Crystal	Symmetry	Method	Rigidity modulus [GPa]	E-modulus [GPa]
Fe4Zr3HfGe2Si2	Pmm2, no. 25	r2SCAN	81	205